DFT results

Formula & Case & Functional & Remark & Bader charge on Sn [e] & Total net charge on the ligands (Bader) [e] & Outward displacement of the Sn atom [Å] & Minimum Sn-surface bond length [Å] & no. of Sn-surface bonds left \\
\hline
(110)-oriented rutile SnO2 with a bare surface & top Sn atom (originally bonded to 5 O) carrying 3 tfac (the surface has 3 H on its O atoms; tfac = trifluoroacetylacetonate), 1.29 nm^2 surface supercell & r²SCAN+rVV10 & a state may be metastable; crowded by its periodic images; sensitive to the slab's thickness & 2.65 & -2.15 & 1.83 & 2.03 & 3 \\